DFT results

tetragonal Sn (I4/mmm, #139) (NM calculation) was studied in DFT (r2SCAN), where its density equals 6.38 g/cm³, its cohesive energy equals 3.11 eV/atom and its states at Fermi level equals 0.472 per eV per atom. As measured, Sn (tetragonal, I41/amd) has a cohesive energy of 3.14 eV per atom. As measured, Sn (white, tetragonal, I41/amd) has a density of 7.31 g/cm³ (298 K).
rhombohedral Mg3O6W (R-3, #148) (NM calculation) was studied in DFT (r2SCAN), where its density equals 5.40 g/cm³ and its cohesive energy equals 5.76 eV/atom.
hexagonal BeMgO3Zn (P6_322, #182) was studied in DFT (r2SCAN), where its density equals 4.47 g/cm³, its energy above competing phases equals 167 meV/atom and its cohesive energy equals 4.95 eV/atom.
triclinic I4KP3 (P-1, #2) was studied in r2SCAN+rVV10, where its density equals 3.72 g/cm³, its energy above competing phases equals 48 meV/atom and its cohesive energy equals 2.58 eV/atom.
Within r2SCAN+U, monoclinic Nb6O11Ti2 (C2/m, #12) is found to have a density of 5.85 g/cm³.
triclinic CO7Ta2 (P-1, #2) was studied in r2SCAN+rVV10, where its density equals 5.69 g/cm³, its energy above competing phases equals 39 meV/atom and its cohesive energy equals 7.00 eV/atom.
Within DFT (r2SCAN), triclinic As2Pd13 (P-1, #2) is found to have a density of 11.19 g/cm³, an energy above competing phases of 40 meV/atom, a cohesive energy of 4.11 eV/atom and a states at Fermi level of 0.59 per eV per atom.
Within DFT (r2SCAN), monoclinic Ru2SiSr (P2_1/m, #11) is found to have a density of 5.76 g/cm³, an energy above competing phases of 89 meV/atom, a cohesive energy of 5.16 eV/atom and a states at Fermi level of 0.60 per eV per atom.
Ga3TiO6 (C2/m) was studied in r2SCAN+U, where its density equals 5.46 g/cm³ and its energy above competing phases equals 30 meV/atom.
Within DFT (r2SCAN), triclinic Ba2CrN3 (P-1, #2) is found to have a density of 5.68 g/cm³ and a cohesive energy of 4.70 eV/atom.
rhombohedral Rh2Se3 (R-3c, #167) (NM calculation) was studied in r2SCAN+rVV10, where its density equals 7.83 g/cm³, its cohesive energy equals 4.46 eV/atom and its states at Fermi level equals 0.06 per eV per atom.
trigonal As7V3 (P-3m1, #164) was studied in r2SCAN+rVV10, where its density equals 6.32 g/cm³, its cohesive energy equals 3.83 eV/atom and its states at Fermi level equals 0.42 per eV per atom.
monoclinic LaMnO4Rh (P2_1/c, #14) was studied in r2SCAN+U, where its density equals 6.90 g/cm³ and its energy above competing phases equals 137 meV/atom.
Cs6LiTl5Sn7 (P1) was studied in DFT (r2SCAN), where its density equals 5.68 g/cm³, its energy above competing phases equals 50 meV/atom and its cohesive energy equals 2.29 eV/atom.
Within r2SCAN+U, orthorhombic Fe2GeO5 (Pbam, #55) is found to have a density of 4.40 g/cm³ and an energy above competing phases of 63 meV/atom.
cubic AlCu3O6 (Ia-3, #206) was studied in DFT (r2SCAN), where its density equals 5.48 g/cm³, its energy above competing phases equals 107 meV/atom and its cohesive energy equals 4.42 eV/atom.
Within DFT (r2SCAN), orthorhombic Au4Cs2Mg (Pnma, #62) is found to have a density of 7.85 g/cm³, an energy above competing phases of 105 meV/atom, a cohesive energy of 2.69 eV/atom and a states at Fermi level of 0.17 per eV per atom.
triclinic BaGa2O6Ti (P1, #1) was studied in DFT (r2SCAN), where its density equals 4.80 g/cm³, its energy above competing phases equals 127 meV/atom and its cohesive energy equals 5.57 eV/atom.
triclinic CoIn2Ir3Ni (P1, #1) was studied in DFT (r2SCAN), where its density equals 13.36 g/cm³, its energy above competing phases equals 47 meV/atom, its cohesive energy equals 5.16 eV/atom and its states at Fermi level equals 0.79 per eV per atom.
rhombohedral B6Co4Er2Mn3 (R-3m, #166) was studied in DFT (r2SCAN), where its density equals 7.84 g/cm³, its energy above competing phases equals 188 meV/atom and its states at Fermi level equals 0.23 per eV per atom.
tetragonal BaCuFeO5Y (I4/mmm, #139) was studied in r2SCAN+U, where its density equals 6.14 g/cm³ and its energy above competing phases equals 7 meV/atom.
Within r2SCAN+rVV10, monoclinic Be2S3Zn (C2, #5) is found to have a density of 3.13 g/cm³, an energy above competing phases of 16 meV/atom and a cohesive energy of 4.25 eV/atom.
Within r2SCAN+rVV10, rhombohedral MgSb4Te4 (R-3m, #166) is found to have a density of 5.91 g/cm³, an energy above competing phases of 31 meV/atom, a cohesive energy of 2.83 eV/atom and a states at Fermi level of 0.02 per eV per atom.
tetragonal Co3Mn4Ni (P4/mmm, #123) was studied in DFT (r2SCAN), where its density equals 7.78 g/cm³, its energy above competing phases equals 115 meV/atom, its cohesive energy equals 4.08 eV/atom and its states at Fermi level equals 0.44 per eV per atom.
Within DFT (r2SCAN), IrSiO4 (P1) is found to have a density of 6.74 g/cm³, an energy above competing phases of 135 meV/atom, a cohesive energy of 5.71 eV/atom and a states at Fermi level of 0.22 per eV per atom.
Within r2SCAN+rVV10, Cr2SnSe5 (P-6m2) is found to have a density of 5.76 g/cm³, an energy above competing phases of 134 meV/atom and a cohesive energy of 3.61 eV/atom.
MoNi2Si2 (P21/m) was studied in DFT (r2SCAN), where its density equals 7.16 g/cm³, its energy above competing phases equals 84 meV/atom, its cohesive energy equals 5.28 eV/atom and its states at Fermi level equals 0.53 per eV per atom.
tetragonal B2MgNb2 (P4/mbm, #127) was studied in DFT (r2SCAN), where its density equals 6.15 g/cm³, its energy above competing phases equals 326 meV/atom, its cohesive energy equals 5.75 eV/atom and its states at Fermi level equals 0.47 per eV per atom.
Within DFT (PBEsol), L12 Fe3Ge is found to have a density of 8.67 g/cm³, an energy above competing phases of 29 meV/atom and a states at Fermi level of 0.70 per eV per atom.
triclinic F4Rh3 (P-1, #2) was studied in DFT (r2SCAN), where its density equals 7.47 g/cm³, its energy above competing phases equals 98 meV/atom, its cohesive energy equals 4.12 eV/atom and its states at Fermi level equals 0.36 per eV per atom.
hexagonal CoCr2CuTe6 (P-62m, #189) was studied in r2SCAN+rVV10, where its density equals 6.47 g/cm³, its energy above competing phases equals 180 meV/atom, its cohesive energy equals 3.32 eV/atom and its states at Fermi level equals 0.37 per eV per atom.
Within DFT (r2SCAN), monoclinic Mo2O6Si (P2_1, #4) is found to have a density of 5.06 g/cm³, an energy above competing phases of 37 meV/atom, a cohesive energy of 6.04 eV/atom and a states at Fermi level of 0.11 per eV per atom.